## isolated neutral Ne–Os diatomic system, spin-polarized (unrestricted), lowest state found
scalar-relativistic r²SCAN results
net number of unpaired spins (2 Å apart): 4
net number of unpaired spins (2.2 Å apart): 4
net number of unpaired spins (2.4 Å apart): 4
net number of unpaired spins (2.6 Å apart): 4
net number of unpaired spins (2.8 Å apart): 4
net number of unpaired spins (3 Å apart): 4

## amorphous In-Ga-Zn-O (In:Ga:Zn = 2:1:1), O atom (neighbours In at 2.07 Å (which has 5 O), In at 2.15 Å (6 O), In at 2.17 Å (5 O)), defect-free, melt-quenched sample 2, broadened by 1 eV, energy scale aligned to the experimental peak of ZnO
LAK with a full core hole on r²SCAN geometries results
remark: such values missed their lab check; a learned potential made the glass
onset of the O K-edge absorption (where the cross-section reaches 0.25 Mb): 531.16 eV
centroid of the O K-edge absorption (over 528 to 548 eV): 538.12 eV
peak energy of the O K-edge absorption (1st of 3 peaks): 533.2 eV
peak energy of the O K-edge absorption (2nd of 3 peaks): 538.2 eV
peak energy of the O K-edge absorption (3rd of 3 peaks): 543.6 eV

## aqueous conversion of [Hg(C3H4N2)(H2O)5]²⁺ (distorted octahedral, singlet, ligand bound by 1 ring N, protonated at ring N) to [Hg(C3H4N2)(H2O)3]²⁺ (seesaw, singlet, ligand bound by 1 ring N, protonated at ring N), balanced by liquid water; ligand, in any protonation state: imidazole
ωB97M-V/SMD//B3LYP-D4 with no outer waters results
remark: not checked against measurements
standard Gibbs energy change at 25 °C: -4.2 kJ/mol

## (NH2 + H)/AlN(10-10) at full coverage (one NH2 atop each surface Al, one H atop each surface N), band of the rock of CH3 bonded to N (mixed with the rock of CH3 bonded to C; the 2nd highest in wavenumber of 3 such; 5 modes per cell) at the reacting site after the step N-H* + Hf(NEtMe)4 → N-Hf(NEtMe)3* + HNEtMe, slab model with a cell area of 0.9 nm²
r²SCAN+rVV10 results
remark: noisy force constants; the product may have lower forms
share of the named motion in the band: 53 %

## Na at an Ta site in a-Ta36Si14N50, averaged over the different sites
DFT (r2SCAN) results
remark: not checked against measurements; a learned potential made the glass; only 1 site gave a value
substitution energy (against bulk Na and bulk Ta): 0.89 eV

## gas-phase dissociative ionization e⁻ + TaF4(NHMe) → TaF3(NHMe)⁺ + F + 2 e⁻
B2GP-PLYP-D3(BJ)//ωB97X-D3(BJ) results
remark: not checked against measurements
thermochemical threshold energy at 0 K: 12.73 eV

## F-loss channel forming TiF(NH2)⁻ in DEA to gaseous TiF2(NH2)
CCSD(T)//ωB97X-D3(BJ) results
remark: not checked against measurements; spin-contaminated
thermochemical threshold energy at 0 K: 5.85 eV

## low-density a-InGaZnO4 (ρ = 5.24 g/cm³), In atom (neighbours O at 2.10, 2.12, 2.15, 2.23, 2.29 and 2.38 Å; nearest metal Zn at 3.14 Å), defect-free, melt-quenched sample 5
DFT (r2SCAN) results
remark: not checked against measurements; a learned potential made the glass
initial-state In 1s binding-energy shift (relative to its element's mean in the defect-free film): -0.07 eV

## amorphous In-Zn oxide (In:Zn = 1:3), Zn atom (bonded to 4 O; 2.35 Å from the defect) at interstitial H (charge -1; as a hydroxyl; nearest metals Zn at 2.4 Å, In at 2.5 Å, Zn at 2.6 Å, In at 2.6 Å and Zn at 2.8 Å)
HSE06 on r²SCAN geometries results
remark: such values missed their lab check; a learned potential made the glass; metals trap two of the electrons, and in HSE06 such forms are almost never as stable as charge +1; includes a lasting rearrangement of the glass
quadrupole coupling C_Q of ⁶⁷Zn: -18.0 MHz

## isolated neutral As–Mo diatomic system, best candidate found for the electronic ground state
scalar-relativistic r²SCAN results
energy of the next electron configuration found above the lowest (1.4 Å apart): 0.55 eV

## reaction Ni(tmeda)Cl2(g) + [Al(CH3)3]2(g) → Ni(s) + 2 Al(CH3)2Cl(g) + tmeda(g) + C2H2(g) + 2 H2(g), tmeda: tetramethylethylenediamine
r²SCAN+rVV10//rev-vdW-DF2 results
remark: this method missed its lab check, putting depositions too far uphill
electronic reaction energy: 3.53 eV
reaction free energy with each gas at 1 bar (200 °C): 0.00 eV
reaction free energy with each gas at 1 bar (300 °C): -0.62 eV
reaction free energy with each gas at 1 bar (400 °C): -1.24 eV

## Si–O bond cleavage in SiF3-OSiH3 (a cluster model of SiO2) by NH3 in aqueous solution, 3 extra explicit H2O, [etchant] = 1 M, associative pathway
ωB97M-V/C-PCM//B3LYP-D4 results
remark: this method missed its lab check; the change with temperature is unreliable
log10 of the Eyring rate per bond in s⁻¹ (80 °C, 1 mol/L of etchant): 1.6

## rutile TiO2 with 2 Al for Ti and 1 O vacancy in 8 formula units, lowest arrangement found, (110) film clamped to the lattice of SnO2, space group P1, the ideal rutile cell's axes a ≤ b, single domain at 0 K and fixed strain
DFT (LDA) results
remark: the same calculation in r2SCAN+rVV10 missed its lab check; the cell is polar, so this may be a frozen ferroelectric's response; undoped rutile TiO2 comes out much too soft
lowest principal static permittivity: 31.0
middle principal static permittivity: 44.7
highest principal static permittivity: 51.2

## O2 coadsorbed with EtCp on Ir(111) (EtCp preadsorbed at 1.9 nm⁻²), periodic surface cell of 1.61 square nanometres
rev-vdW-DF2 results
net Bader charge on the adsorbate: -0.80 e
work function change on adsorption: 0.26 eV
highest harmonic wavenumber of the adsorbate: 647 cm-1

## F_O defect in amorphous Ga2O3, site: O, original bonds: O–Ga 1.82 Å, O–Ga 1.87 Å, O–Ga 2.16 Å
HSE06 (relaxed in HSE06) results
remark: a learned potential made the glass; not checked against measurements; one site in one model
reaction energy of filling the O vacancy (negative if favourable) (from ½F2, charge 0 when empty and +1 when filled, Fermi level at the conduction band minimum): -3.67 eV
reaction energy of filling the O vacancy (negative if favourable) (from ½F2, charge +2 when empty and +1 when filled, Fermi level at the conduction band minimum): -5.06 eV

## clean amorphous Al2O3, Ti atom (in Cl3Ti; bonded to 3 Cl, and to 2 O of the surface) of reacted TiCl4 (split into Cl3Ti (on Al and O) and Cl (on Al)), coverage 0.90 × 10¹⁴ cm⁻²
r²SCAN on r²SCAN+rVV10 geometries results
remark: one small patch, and a learned potential made the glass; other products may be lower
Bader charge of Ti (ground state): 2.10 e